- As4P3I3 (space group Cm), sheet, 4 layers thick: PBE+D3(BJ) (remark: doubtful) vacuum work function 4.76 eV